r²SCAN+rVV10 gives yttrium ruthenium telluride (Y5Ru2Te2) [Cmce] an yttrium 4d occupation number per atom of 2.0, an occupied Y 4d band centre relative to E_F of -2.33 eV, a ruthenium 4d occupation number per atom of 7.5, an occupied Ru 4d band centre relative to E_F of -2.03 eV, a tellurium 5s occupation number per atom of 1.7 and an occupied Te 5s band centre relative to E_F of -12.36 eV.
r2SCAN predicts that magnesium cobalt ruthenium phosphide (MgCo3Ru3P4) [P-6m2] has a cobalt 3d occupation number per atom of 7.9, an occupied Co 3d band centre relative to E_F of -2.01 eV, a ruthenium 4d occupation number per atom of 7.4, an occupied Ru 4d band centre relative to E_F of -3.05 eV, a phosphorus 3p occupation number per atom of 3.6 and an occupied P 3p band centre relative to E_F of -5.33 eV.
r2SCAN gives hafnium silicide (Hf5Si3) [I4/mcm] a hafnium 5d occupation number per atom of 3.2, an occupied Hf 5d band centre relative to E_F of -1.89 eV, a silicon 3p occupation number per atom of 3.0 and an occupied Si 3p band centre relative to E_F of -3.11 eV.
r2SCAN gives KAcTe2O8 [C2/m] a potassium 3p occupation number per atom of 6.0, a mean energy of the filled potassium 3p states measured from the valence band edge of -11.33 eV, an actinium 6d occupation number per atom of 1.0, a mean energy of the filled actinium 6d states measured from the valence band edge of -2.66 eV, an actinium 5f occupation number per atom of 0.4 and a mean energy of the filled actinium 5f states measured from the valence band edge of -1.99 eV.